Within r²SCAN, Se on C's site in 4H-SiC in P63mc (in its lowest form at each charge) (remark: not checked against measurements) is found to have an algebraically smallest eigenvalue of P$_{ij}$, the elastic dipole tensor, in the 0 charge state (positive if the crystal expands) of 19.0 eV, a median of the three elastic dipole tensor eigenvalues for the defect with charge 0 (positive when the crystal tends to expand) of 20.0 eV and a largest principal value of the elastic dipole tensor in charge state 0 (positive for lattice expansion) of 24.4 eV.
The H–vacancy complex (H$_\text{i}$–Va$_\text{Hf}$) in hafnon (HfSiO$_4$) (lowest-energy structure taken separately for each charge) was studied in DD-r²SCAN (remark: not checked against measurements), where its lowest principal value of the elastic dipole tensor for q = -1, E$_F$ = E$_{VBM}$ (positive = expansive) equals -2.7 eV, its middle eigenvalue of the elastic dipole tensor, charge state -1, E$_F$ at the valence band maximum (positive for lattice expansion) equals 9.4 eV and its largest elastic dipole eigenvalue at charge -1, Fermi energy at the valence-band maximum (positive if the lattice expands) equals 13.8 eV.
B on Si's site next to interstitial Na in diamond cubic Si in Fd-3m (in its lowest form at each charge) was studied in HSE, where its algebraically smallest eigenvalue of P$_{ij}$, the elastic dipole tensor, in the 0 charge state (positive if the crystal expands) equals -3.0 eV, its median of the three elastic dipole tensor eigenvalues for the defect with charge 0 (positive when the crystal tends to expand) equals -0.6 eV and its largest principal value of the elastic dipole tensor in charge state 0 (positive for lattice expansion) equals -0.6 eV.
Sb on the Si site in quartz (SiO$_2$) in P3$_2$21 (lowest-energy structure taken separately for each charge) was studied in HSE (remark: the supercell may bias an open shell's anisotropy; not checked against measurements), where its algebraically smallest eigenvalue of P$_{ij}$, the elastic dipole tensor, in the 0 charge state (positive if the crystal expands) equals 0.1 eV, its median of the three elastic dipole tensor eigenvalues for the defect with charge 0 (positive when the crystal tends to expand) equals 1.4 eV and its largest principal value of the elastic dipole tensor in charge state 0 (positive for lattice expansion) equals 8.8 eV.
Within DD-r²SCAN, Hf on Al's site next to a vacancy of Al in wurtzite AlN in P63mc (in its lowest form at each charge) (remark: not checked against measurements) is found to have a lowest principal value of the elastic dipole tensor for q = -1, E$_F$ = E$_{VBM}$ (positive = expansive) of -4.5 eV, a middle eigenvalue of the elastic dipole tensor, charge state -1, E$_F$ at the valence band maximum (positive for lattice expansion) of 23.2 eV and a largest elastic dipole eigenvalue at charge -1, Fermi energy at the valence-band maximum (positive if the lattice expands) of 24.8 eV.
Within r²SCAN, the P–B complex (P$_\text{Si}$–B$_\text{Si}$) in β-Si$_3$N$_4$ (lowest-energy structure taken separately for each charge) (remark: not checked against measurements) is found to have an algebraically smallest eigenvalue of P$_{ij}$, the elastic dipole tensor, in the 0 charge state (positive if the crystal expands) of -16.8 eV, a median of the three elastic dipole tensor eigenvalues for the defect with charge 0 (positive when the crystal tends to expand) of -15.8 eV and a largest principal value of the elastic dipole tensor in charge state 0 (positive for lattice expansion) of -15.0 eV.
Pb on the In site in bixbyite In$_2$O$_3$ in Ia$\bar{3}$ (lowest-energy structure taken separately for each charge) was studied in DD-r²SCAN (remark: not checked against measurements), where its lowest principal value of the elastic dipole tensor for q = +1, E$_F$ = E$_{VBM}$ (positive = expansive) equals 2.7 eV, its middle eigenvalue of the elastic dipole tensor, charge state +1, E$_F$ at the valence band maximum (positive for lattice expansion) equals 2.9 eV and its largest elastic dipole eigenvalue at charge +1, Fermi energy at the valence-band maximum (positive if the lattice expands) equals 3.4 eV.
Ru on the Al site in alpha-Al$_2$O$_3$ in R$\bar{3}$c (lowest-energy structure taken separately for each charge) was studied in DD-r²SCAN (remark: the supercell may bias an open shell's anisotropy; not checked against measurements), where its lowest principal value of the elastic dipole tensor for q = +1, E$_F$ = E$_{VBM}$ (positive = expansive) equals 6.2 eV, its middle eigenvalue of the elastic dipole tensor, charge state +1, E$_F$ at the valence band maximum (positive for lattice expansion) equals 8.8 eV and its largest elastic dipole eigenvalue at charge +1, Fermi energy at the valence-band maximum (positive if the lattice expands) equals 15.6 eV.